Computed values

| formula | space group | method | remark | formation energy [eV atom⁻¹] | observed |
|---|---|---|---|---|---|
| Li₄GeO₄ | Cmcm, #63 | DFT (PBEsol) | - | -2.1 | - |
| Hf₂NbTi₅Si₈ | Pmm2, #25 | vdW-DF-cx | doubtful: it includes the strain energy of another functional's geometry | -0.5 | - |
| Sr₂SnTiO₆ | P4/mmm, #123 | SevenNet-0 (machine-learned potential) | - | -2.7 | - |
| CoNiAl₂ | Pmc2₁, #26 | DFT (PBE) | doubtful: it includes the strain energy of another functional's geometry | -0.4 | - |
| Ba₃Mg₂Hf₃As₁₀ | Amm2, #38 | AM05 | doubtful: it includes the strain energy of another functional's geometry | -0.6 | - |
| CuAlMo₂Se₈ | P2, #3 | DFT (r2SCAN) | - | -0.3 | - |
| AlWCo₆ | P4/mmm, #123 | DFT (r2SCAN) | doubtful: it includes the strain energy of another functional's geometry | 0.0 | - |
| LaY₂LuO₆ | Pm, #6 | DFT (PBE) | doubtful: it includes the strain energy of another functional's geometry | -3.5 | - |
| HgSnSeTe | P6̄m2, #187 | DFT (LDA) | doubtful: it includes the strain energy of another functional's geometry | 0.0 | - |
| ScB₂N₃ | Amm2, #38 | r2SCAN+rVV10 | doubtful: it includes the strain energy of another functional's geometry | -1.0 | - |
| Sr₂HfTiO₆ | P4/m, #83 | SevenNet-0 (machine-learned potential) | - | -3.3 | - |
| HfWSi₄ | Amm2, #38 | SCAN | - | -0.1 | - |
| Th₂InH₄ | I4/mcm, #140 | vdW-DF-cx | doubtful: it includes the strain energy of another functional's geometry | -0.5 | - |
| cubic PbTiO3 | Pm-3m | revPBE | - | -2.1 | PbTiO3 (tetragonal, P4mm): formation enthalpy -1145.2 kJ/mol, or -2.3738 eV/atom (298 K) |
| InGaPAs | Pm | DFT (PBE) | doubtful: it includes the strain energy of another functional's geometry | -0.3 | - |
| HfNbSi₂O₈ | P4̄m2, #115 | MACE-MPA-0 (machine-learned potential) | - | -2.6 | - |
| Co₇GeSi | P3m1, #156 | DFT (PBE) | - | -0.1 | - |
| Rh₂Au₂CTe | P4mm, #99 | vdW-DF-cx | doubtful: it includes the strain energy of another functional's geometry | 0.7 | - |
| CoNi3SiGe3 | Pm | DFT (r2SCAN) | - | -0.3 | - |
| TiTaSi₂ | Pmm2, #25 | PET-MAD-S 1.6 (machine-learned potential) | - | -0.4 | - |
| NaLiAu₂Se₂ | P4mm, #99 | PET-OMat-S (machine-learned potential) | - | -0.5 | - |
| ReMo₃SSe₇ | P3m1, #156 | PBE+D3(BJ) | - | -0.6 | - |
| In2AlAs2Sb | P3m1 | SCAN | doubtful: it includes the strain energy of another functional's geometry | -0.3 | - |
| V₂MnFe | P4/mmm, #123 | DFT (PBEsol) | - | -0.3 | - |